DFT results

| Compound | Symmetry | Functional | Energy spacing of the two uppermost valence bands [eV] |
|---|---|---|---|
| C$_{10}$H$_{16}$ClN | P2$_{1}$, #4 | r2SCAN+rVV10 | 0.04 |
| Hf2ON2 | P1 | r2SCAN | 0.11 |
| Ag$_{2}$LiBrCl$_{2}$ | Cmc2$_{1}$, #36 | r2SCAN+rVV10 | 0.01 |
| C$_{8}$H$_{12}$MgN$_{2}$O$_{8}$ | P2$_{1}$/c, #14 | r2SCAN+rVV10 | 0.06 |
| SnGe$_{2}$Br$_{6}$ | P$\bar{3}$m1, #164 | r2SCAN+rVV10 | 0.27 |
| Ca$_{2}$LiNaF$_{6}$ | R3, #146 | r2SCAN | 0.00 |
| Tl$_{3}$InAs$_{2}$O$_{8}$ | C2/m, #12 | r2SCAN | 0.01 |
| ThPoS | Pnma, #62 | r2SCAN+rVV10 | 0.17 |
| BaTiAs$_{2}$O$_{8}$ | P$\bar{3}$, #147 | r2SCAN | 0.00 |
| gamma-Sb$_{2}$O$_{3}$ | - | r2SCAN | 0.00 |
| CuLuSrS$_{3}$ | Cmcm, #63 | r2SCAN | 0.00 |
| Bi6WO12 | R-3 | r2SCAN | 0.00 |
| GaBeKAs$_{2}$ | C2/m, #12 | r2SCAN | 0.00 |
| C$_{12}$H$_{9}$CoO$_{4}$ | C2/c, #15 | r2SCAN+rVV10 | 0.00 |
| C$_{15}$H$_{8}$F$_{5}$NO$_{3}$ | P2$_{1}$, #4 | r2SCAN+rVV10 | 0.00 |
| SrCaPo2 | R-3m | r2SCAN+rVV10 | 0.00 |
| AcPb$_{2}$KCl$_{8}$ | Pmmm, #47 | r2SCAN+rVV10 | 0.16 |
| B1 CaTe | - | r2SCAN+rVV10 | 0.00 |
| PdCd$_{6}$O$_{8}$ | Fm$\bar{3}$m, #225 | r2SCAN | 0.00 |
| C$_{4}$H$_{5}$LiO$_{6}$ | P2$_{1}$, #4 | r2SCAN+rVV10 | 0.00 |
| ZrBi$_{3}$Ag$_{3}$Se$_{8}$ | R$\bar{3}$m, #166 | r2SCAN+rVV10 | 0.31 |
| GaMgF$_{5}$ | Immm, #71 | r2SCAN | 0.28 |
| VNbSrO$_{6}$ | P3, #143 | r2SCAN | 0.01 |
| C$_{14}$H$_{16}$F$_{2}$O$_{2}$ | P$\bar{1}$, #2 | r2SCAN+rVV10 | 0.03 |